Simulation summary

PBEsol on HSE06 geometries predicts that the complex formed by a Ge atom occupying an In lattice site and a Mg atom occupying an In lattice site (GeIn–MgIn) in bixbyite indium(III) oxide (charge +1, spin 1/2, on the In site with 6 O at a mean 2.18 Å and the In site with 6 O at a mean 2.19 Å, about C1 symmetry, nucleus: In with 6 O at 2.11 to 2.29 Å, 2.29 Å from the atom with the most spin) (remark: a lower, rearranged state exists) has a quadrupole coupling eQVzz/h of ¹¹⁵In of 152 MHz and a net spin on the atom (in its Voronoi cell) of -0.005 electrons.